Calculated properties

At the GGA-PBEsol level, a Hf dopant on a Ga site (HfGa) in corundum-type Ga₂O₃ (charge +1) shows a distance from Hf to O (the 3 nearest O) of 2.00 Å, a stretching force constant between Hf and O (the 3 nearest O) of 12.0 eV/Å², a distance from Hf to O (the 4th to 6th nearest O) of 2.13 Å and a stretching force constant between Hf and O (the 4th to 6th nearest O) of 4.9 eV/Å².

At the r²SCAN level, Hf on Ga's site in ZnInGaO4 (R3m) (ordered model, charge +1) shows a distance from Hf to O (the 3 nearest O) of 1.98 Å, a stretching force constant between Hf and O (the 3 nearest O) of 15.5 eV/Å², a distance from Hf to O (the 4th to 5th nearest O) of 2.05 Å and a stretching force constant between Hf and O (the 4th to 5th nearest O) of 8.0 eV/Å².